PBE+D3(BJ) gives In4AlGaAs3Sb3 [Cm] (remark: doubtful: it includes the strain energy of another functional's geometry) a formation energy referenced to the P1 phases of In4Al2As3Sb3 and In4Ga2As3Sb3 of 2.279 meV/atom.